A H_O center in Ca4AsBiO (space group I4mm) (1/5 substitution) was studied in r2SCAN, where its net spin moment of the cell equals 1 μB and its largest spin moment on one atom equals 0.091 μB.
Within PBEsol, a B_C center in Zr4SiC2 (space group Cmcm) (1/8 substitution) (remark: doubtful: it relaxed to a cell whose proportions differ from the given one's by over 8%) is found to have a density of states within about 0.4 eV of the Fermi level of 0.505 states/eV per atom.
Within PBEsol, a Ga_Si center in GeSiN2O (space group Cc) (with 16.7% gallium) is found to have a net spin moment of the cell of 1 μB and a largest spin moment on one atom of 0.118 μB.
Ta3Nb8 (space group C2/m) was studied in HSE12, where its density of states within about 0.4 eV of the Fermi level equals 1.085 states/eV per atom.